Formula	Space group	System	Functional	Remark	Result
elemental silicon	Fd-3m, no. 227	Bi_Si at the 30° Shockley partial, Burgers vector 1/6⟨112⟩, line along ⟨110⟩, glide plane (111), core structure: glide set, with its core atoms paired along the line, one defect per 15.4 Å of line	r²SCAN	-	nearest-neighbor distance of Bi at the dislocation core, charge state +1 2.61 angstrom; Löwdin Q(Bi), core site, charge state +1 0.29 e; core-centre distance of the minimum-energy site, charge +1 3.3 angstrom; percentage excess in Voronoi volume, in the pristine core, at its preferred site in charge state +1 5.3 %
an extra Bi atom in hydrogenated amorphous silicon carbonitride (SiCN:H) with 39% H	-	charge 0, mean over cells' lowest sites	r²SCAN	this method missed its lab check; the glass is a bond-switching model	distance from Bi to its nearest neighbor 2.29 angstrom
Bi atom dissolved interstitially in amorphous SiO2	-	charge -1, mean over cells' lowest sites	r²SCAN	this method missed its lab check; a learned potential made the glass	distance from Bi to its nearest neighbor 2.47 angstrom
Rh	Fm-3m	Bi on Rh's site at the 1/2⟨110⟩ 60° dislocation, Burgers vector 1/2⟨110⟩, line along ⟨110⟩, glide plane (111), one defect per 8.0 Å of line	GGA-PBEsol	-	shortest interatomic distance to Bi in the bulk crystal 2.71 angstrom; q_Löwdin(Bi), bulk 0.10 e
extra Bi atom in organosilicate low-k glass (SiCOH) with one methyl group bonded to each Si	-	charge 0, mean over cells' lowest sites	r²SCAN	this method missed its lab check; the glass is a bond-switching model	distance from Bi to its nearest neighbor 2.54 angstrom
Bi atom dissolved interstitially in amorphous Al2O3	-	charge +2, mean over cells' lowest sites	r²SCAN	this method missed its lab check; a learned potential made the glass	distance from Bi to its nearest neighbor 2.21 angstrom
copper	Fm-3m, no. 225	bismuth replacing copper at the pure edge (1/2)⟨110⟩ dislocation, Burgers vector 1/2⟨110⟩, line along ⟨112⟩, glide plane (111), one defect per 8.7 Å of line	GGA-PBEsol	-	nearest-neighbor distance of Bi at the dislocation core 2.62 angstrom; Löwdin Q(Bi), core site -0.73 e; distance from the dislocation core center to the most stable site 4.2 angstrom; Voronoi excess volume of its most favourable core site before segregation 5.8 %